[r2SCAN on HSE06 geometries] 4H-SiC in P63mc, hexagonal, Cl dopant on a C site adjacent to a N dopant on a C site (Cl_C–N_C), 4H polytype, charge -1, spin 1/2, on the hexagonal site of C and the hexagonal site of C, about C1 symmetry, nucleus: Cl with 2 Si at 2.14 to 2.43 Å, part of the defect, 2.43 Å from the atom with the most spin (remark: the isotropic part lacks core polarization; in a test radical the isotropic part was over 25% off the all-electron value): isotropic hyperfine parameter A_iso of chlorine-35 = 39.2 MHz, ³⁵Cl dipolar hyperfine constant T (A∥ = a_iso + 2T) = 2.85 MHz
[DD-PBE0 on HSE06 geometries] α-Al2O3, Cl dopant on an O site adjacent to a Zn dopant on an Al site (Cl_O–Zn_Al), charge +1, spin 1/2, about C1 symmetry, nucleus: Cl with 3 Al at 2.14 to 2.25 Å and 1 Zn at 2.41 Å, part of the defect, 2.7 Å from the atom with the most spin (remark: the isotropic part lacks core polarization): isotropic hyperfine parameter A_iso of chlorine-35 = 1.13 MHz, ³⁵Cl dipolar hyperfine constant T (A∥ = a_iso + 2T) = 2.04 MHz
[PBEsol on HSE06 geometries] m-ZrO2, Cl dopant on an O site adjacent to a N dopant on an O site (Cl_O–N_O), charge +3, spin 1/2, on the O site with 3 Zr at a mean 2.09 Å and the O site with 3 Zr at a mean 2.09 Å, about C1 symmetry, nucleus: Cl with 4 Zr at 2.45 to 2.97 Å and 3 O at 2.62 to 2.80 Å, part of the defect, 2.99 Å from the atom with the most spin (remark: the isotropic part lacks core polarization; in a test radical the isotropic part was over 25% off the all-electron value): isotropic hyperfine parameter A_iso of chlorine-35 = 4.37 MHz, ³⁵Cl dipolar hyperfine constant T (A∥ = a_iso + 2T) = 1.50 MHz